Compound	Space group	Functional	Remark	ΔHf [eV per atom]
monoclinic Mg2Zn3S4O	No. 5	HSE06	-	-1.34
monoclinic ScTeSe4	No. 12	r2SCAN+rVV10	doubtful: it includes the strain energy of another functional's geometry	-0.72
orthorhombic ReMoAu10	No. 44	GGA-PBEsol	-	0.28
trigonal CsHgInCl6	No. 149	OFR2	doubtful: it includes the strain energy of another functional's geometry	-1.30
tetragonal YGa6	No. 125	LDA	doubtful: it includes the strain energy of another functional's geometry	-0.37
La4Pt2Pd2As3P	Imm2	r²SCAN	-	-1.46
tetragonal ScZrTe	No. 129	r2SCAN+SOC	doubtful: it includes the strain energy of another functional's geometry	-0.84
orthorhombic Ca2Ni2GaC	No. 71	r²SCAN	-	-0.38
RhAlIn2	Pnma	GGA-PBEsol	-	-0.32
HfTiN	P3m1	r2SCAN+SOC	doubtful: it includes the strain energy of another functional's geometry	-1.35
Pt2AuGa2	P4/mbm	r²SCAN	-	-0.50
monoclinic Ag2In3	No. 12	HSE06	doubtful: it includes the strain energy of another functional's geometry	-0.01
hexagonal TaFeGe	No. 189	SevenNet-0 (machine-learned potential)	-	-0.33
monoclinic Cu2CdSnSeTe3	No. 8	MACE-MPA-0 (machine-learned potential)	-	-0.28
rhombohedral strontium zincate (SrZnO2)	No. 166	vdW-DF-cx	-	-2.18
BaSrAl4O8	P1	GAM	-	-2.57